Computed values

With LDA, we obtain for an atomically thin sheet of Ga2SeTe2 (at the lattice parameters of Sb2SeTe2) (remark: without LO-TO splitting) a highest zone-center phonon of 179 cm-1. Calculations on orthorhombic InAlPAs in Pmm2 (at 1 gigapascals) with HSE06 yield a computed band gap of 1.7 eV. With PBEsol, we obtain for orthorhombic barium nitridoborate in P212121 (+2.4% biaxial strain in (001), no Poisson relaxation) a computed band gap of 2.5 eV. With PBEsol, we obtain for orthorhombic Rh2NiCu2 in Immm a density of 10.69 g/cm³, a mean distance to the nearest neighbour of 2.480 Å, a lattice constant a of 2.630 Å, a lattice constant b of 3.630 Å, a lattice constant c of 12.75 Å and a mean distance from the Rh site to its 12 nearest neighbours of 2.604 Å. With HSE06+D3(BJ), we obtain for zinc-blende tin carbide a computed smallest direct gap of 1.410 eV. With vdW-DF-C09, we obtain for monoclinic RbAlPBr in Cc (+0.5% (100) biaxial strain) a hole mass (harmonic mean over directions) of 1.721 m_e, an energy relative to the unstrained cell of 0.178 meV/atom and a mean in-plane stress, positive in tension of 0.184 GPa. With PBE, we obtain for rhombohedral Li2TaNbO6 in R3 (+2% biaxial strain in (0001), no Poisson relaxation) a mean distance to the nearest neighbour of 1.960 Å, a shortest distance from Ta to its first shell of neighbours of 1.915 Å and a longest distance from Ta to its first shell of neighbours of 2.132 Å. With r2SCAN, we obtain for gray antimony (Sb) ([0001], [1-100] shear strain component = +2.25%) an energy relative to the unstrained cell of 1.486 meV/atom and a shear stress of 0.653 GPa.